Calculated properties

HSE06 hybrid DFT gives defect complex of a threefold-coordinated vacancy and an adjacent strontium impurity in HfO2 at Δμ(O) = −3.9 eV an optical ionisation energy of the first captured electron of 2.75 eV, a U (correlation energy) of 0.938 eV and an E_bind of 1.79 eV.